Simulation summary

- freestanding Hf0.5Zr0.5O2 membrane with (111) faces and 6 cation layers, derived from the polar oIII polymorph (Pca2_1), polar axis c, Hf and Zr in alternate planes, with 1 × (OH⁻ added on the positive face and H⁺ added on the negative face), doped with 1 Ge for Hf per 45 Å² cell, dopants in the outermost cation layer at the polarization's positive face: r2SCAN on r2SCAN+rVV10 geometries (remark: not checked against measurements) solution energy (taking up rutile GeO2 and giving off monoclinic HfO2) 0.371 eV per Ge
- self-supporting (101)-cut sheet of tetragonal anatase (I41/amd) TiO2 made up of 6 layers of cations, 2×1, bare, 1 Ge for Ti per cell (39 Å²), dopants in the middle layers of the film: LDA on r2SCAN+rVV10 geometries (remark: not checked against measurements) solution energy (taking up rutile GeO2 and giving off rutile TiO2) 0.372 eV per Ge, magnitude of the change on doping in the vacuum-level step 0.02 eV
- free-standing SnO2(110) thin film (rutile, P42/mnm, 6 cation layers), 2×1, bare, 1 Ge for Sn per cell (43 Å²), dopants in the middle layers of the film: LDA on r2SCAN+rVV10 geometries (remark: not checked against measurements) solution energy (taking up rutile GeO2 and giving off rutile SnO2) 0.609 eV per Ge, magnitude of the change on doping in the vacuum-level step 0.07 eV